First-principles data

compound  space group  theory  remark  energy of formation [eV per atom]
cubic ScAgGa2  Fm-3m, cubic  DFT-HSE06  doubtful: it includes the strain energy of another functional's geometry  -0.31
tetragonal AlLaCu  P4/nmm, tetragonal  DFT-PBEsol  -  -0.32
tetragonal CdHg2SeTe2  I-4m2, tetragonal  PET-OMAD-S (machine-learned potential)  -  -0.23
trigonal CsRbLiInH6  P3m1, trigonal  DFT-r2SCAN  -  -0.20